[GGA-PBEsol] Sr₄CuAuAs₂ (P4/mmm, #123), P4/mmm-type order, 67% pairs of dissimilar atoms: theoretical band gap = 0.00 eV